Computed values

According to HSE06, KMn₂SbSe (I4mm, No. 107) has a calculated least direct gap of 1.42 eV. At the HSE06 level, AuTe2Cl (Cmcm) shows a calculated least direct gap of 0.80 eV. At the HSE06 level, Sr₂NCl (R3̄m, No. 166) shows a calculated least direct gap of 2.92 eV. According to r2SCAN+rVV10, Li₄CdP₂ (P4̄m2, No. 115) has a calculated least direct gap of 1.76 eV.